Simulation summary

optB88-vdW on rev-vdW-DF2 geometries gives an ordered monolayer of the phosphonic acid C12H24F3O3P (R-PO(OH)2 → RPO3H* + H*, R = 12,12,12-trifluorododecyl, H* on a surface anion) on bare AlN(10-10) (2.59 molecules per nm², 2 per cell) (remark: this kind of calculation missed its lab check; such changes were mostly too negative; protons moved, so the layer isn't quite the equation's product) a change in work function on coating (the step in the vacuum level, with no band bending) of 1.49 eV. r2SCAN ΔSCF on r2SCAN+rVV10 geometries predicts that a surface Hf atom (bonded to 7 O, and to O of the adsorbate; 4.6 Å below the adsorbate-free surface's top heavy atom) beside reacted HCOOH (split into CHO2 (on Hf) and H (on O)) on a-HfO2 with F coverage of 6.7 nm⁻² (surface coverage 0.84 nm⁻²) (remark: its lab check passed, but had no case like this; one small patch, and a learned potential made the glass; the surface is metastable, as it has a lower form; its calibration, in a metal, may not carry over; other products may be lower; less sure for a transition metal in a compound) has a core-level Hf 4f7/2 binding energy (from the vacuum level of the adsorbate-free surface, calibrated to one measured line) of 21.73 eV. RPBE//rev-vdW-DF2 gives the loss of one H atom from adsorbed CH3OH to the Mo(321) surface, leaving CH2OH* and H*, at an iodine precoverage of 6.3 atoms per nm² (cell cross-section 1.11 nm^2) (remark: the layer rearranges into a higher form than its reference, and a lower one may exist) an activation barrier from the adsorbed reactant of 1.27 eV, a reverse activation barrier from the separately adsorbed products of 0.98 eV, an energy of the transition state relative to the gas-phase reactant of 1.27 eV and an energy of the transition state less that on the clean surface, both relative to the gas of 0.89 eV. r2SCAN+rVV10 predicts that the reaction Si-O + HCl → Si-Cl + H-O of one molecule with one Si-O bond in a-SiO2 after densification (at one typical 1.62 Å bond of the attacked SiO4 unit, leaving O shared by 2 Si with a bond angle of 137°, molecule adjacent prior to reaction) (remark: the glass is a bond-switching model) has a Bader charge of the attacked Si of 3.27 e, a Bader charge of the leaving O of -1.63 e, a Bader charge of the molecule's Cl of -0.46 e and a Bader charge of the transferred H of 0.43 e. PBE0-D3(BJ) on r2SCAN+rVV10 geometries predicts that the reaction Al-O + H2 → Al-H + H-O of one molecule with one Al-O bond in HfAl2O5 with an amorphous structure (at one 1.73 Å bond selected for low product energy, attacked Al coordinated by 4 O, leaving O by 3 Al, Al–O–Al angles of 116° and 125° to the breaking bond) (remark: barely checked against measurements; a learned potential made the glass; probably about 0.2 eV too low, to judge by coupled cluster on molecules; the search is unsure in glasses with a metal; the attacked bond doesn't fully break) has a transition-state energy (relative to the free gas and the empty glass) of 1.35 eV and an activation barrier (from the molecule's lowest state beside the bond) of 0.96 eV. r2SCAN+rVV10 predicts that a free-standing (011) film of 8 cation layers cut from polar orthorhombic (Pca21) ZrO2 (polar axis c, 1×2 cell, with 1 × (F⁻ added on the positive face and O replaced by F on the negative face) per 76 Å² cell) (remark: not checked against measurements; it may have no barrier to the lower form; only metastable; the k-mesh can miss a band edge) has an electron affinity (polarization's positive face) of 3.07 eV. a mean-field microkinetic model on r2SCAN+rVV10//rev-vdW-DF2 (worse than guessing on published processes) gives thermal ALD of Cu on Cu(111) using Cu(dmap)2 followed by Zn(C2H5)2 (doses: 10 Pa for 2 s then 100 Pa for 10 s, with 5 s purges, dmap: 1-dimethylamino-2-propoxide) (remark: this model missed its lab check; deposition by the precursor itself is probably false at low temperatures; the precursor already loosens a ligand as it lands; the model has no sink for the precursor's carbon, so any that stays limits growth; unlimited, CVD-like growth from an endless supply of gas, off the film's composition, with solid C favoured; the co-reactant alone keeps depositing its own metal; the outcome rests on a by-product's vapour pressure, which is very unsure) a net Cu growth per cycle (400 °C) of 120000 atoms/nm². rev-vdW-DF2 predicts that RhCl(PF3)2 adsorbed on Zn-precovered Rh(111) with 15.9 Zn atoms per nm² (cell cross-section 1.57 nm^2) (remark: this method missed its lab check on clean surfaces; it may split as it lands) has an adsorption energy (negative if bound) of -2.61 eV and a change in adsorption energy from the clean surface (positive if weaker) of 0.72 eV. PBEsol on HSE06 geometries predicts that Al-site Mn in α-Al2O3 in R-3c (charge +1, spin 3/2, about C3 symmetry, nucleus: Al with 6 O at 1.85 to 1.96 Å, 3.28 Å from the atom with the most spin, mean of 3 alike) (remark: the isotropic part lacks core polarization) has an isotropic ²⁷Al hyperfine coupling a of 2.61 MHz and an axial ²⁷Al hyperfine coupling b (A∥ = a + 2b) of 0.76 MHz. r2SCAN+rVV10 predicts that initially clean GaAs(110) after adsorption of 17.7 H atoms per nm² (1.35 nm^2 surface supercell) (remark: a rebuilt layer, which a real surface needn't reach) has a mean Bader charge before the modification (surface Ga bonded to 1 H of the added atoms) of 0.70 e, a mean Bader charge after the modification (surface Ga bonded to 1 H of the added atoms) of 0.87 e, a mean length of the intact back bonds to As before the modification (surface Ga bonded to 1 H of the added atoms) of 2.438 Å and a mean length of the intact back bonds to As after the modification (surface Ga bonded to 1 H of the added atoms) of 2.453 Å. DD-PBE0 on HSE06 geometries gives a defect pair of Zr-site Y and Hf-site Ta in ordered Hf0.5Zr0.5O2 in Pc (polar orthorhombic phase, Hf and Zr in alternate (001) planes, charge +1, spin 1/2, about C1 symmetry, nucleus: Zr with 7 O at 1.98 to 2.32 Å, 3.1 Å from the atom with the most spin) (remark: a lower, rearranged state exists; the isotropic part is numerically unsure by about 3 MHz; the isotropic part lacks core polarization) an isotropic ⁹¹Zr hyperfine coupling a of 2.72 MHz. r2SCAN molecular dynamics predicts that a knocked-on nitrogen atom in Si2N2O (sinoite structure, c < b < a, PKA bonded to 3 Si, 200-atom supercell, 0 K, recoil along [0.24 -0.08 -1], 35° from the direction to a bonded neighbor, impact parameter 1.0 Å with the Si atom 1.4 Å ahead, single trajectory, PKA energy 20.6 eV) has a kinetic energy of the struck atom (at 26.07 fs) of 2.29 eV, a kinetic energy of the struck atom (at 40.03 fs) of 1.15 eV, a kinetic energy of the struck atom (at 60.18 fs) of 0.19 eV, a kinetic energy of the struck atom (at 88.25 fs) of 0.41 eV, a kinetic energy of the struck atom (at 130.13 fs) of 0.12 eV and a kinetic energy of the struck atom (at 194.57 fs) of 0.14 eV. DFT-PBEsol predicts that the band of the bend of OH bonded to Ga and In (the 2nd highest in wavenumber of 4 such; one mode per cell) at the reacting site before the step O-H* + WF6 → O-WF5* + HF on InGaZnO4 (amorphous, surface OH: 6.9 nm⁻²) (supercell cross-section 1.2 nm²) (remark: such values missed their lab check in r2SCAN+rVV10; one small patch, and a learned potential made the glass) has a harmonic wavenumber of 922 cm-1. HSE06 on r2SCAN geometries predicts that an O atom (bonded to 1 In and 3 Zn; 2.93 Å from the defect) at an O vacancy (charge 0; the missing O was bonded to 3 In and 1 Zn; nearest metals In at 1.9 Å, Zn at 2.3 Å, In at 2.4 Å, In at 2.5 Å and Zn at 2.8 Å) in amorphous mixed oxide of indium, gallium and zinc in the atomic proportions 2:1:3 (remark: such values missed their lab check; a learned potential made the glass; it may ionize in a larger cell; the sign means little, as η is near 1) has a quadrupole coupling C_Q of ¹⁷O of 2.73 MHz. DFT-PBEsol gives Nb transport along the (11-22)/[1-100] symmetric tilt grain boundary in hexagonal close-packed Ru (remark: the same calculation in r2SCAN missed its lab check) a segregation energy from its most stable site in bulk Ru (negative if bound) of -0.37 eV. HSE06 on r2SCAN+rVV10 geometries gives monoclinic (P21/c) HfO2 with Ce on 12.5% of the cation sites (clamped to the polar phase's (001) plane at +2% biaxial strain, in its own lowest orientation, one quasi-random Hf28Ce4O64 cell) (remark: not checked against measurements) a highest filled level relative to the polar Pca21 film's (aligned at the anions) of 0.04 eV and a lowest empty level relative to the polar Pca21 film's (aligned at the anions) of 0.23 eV.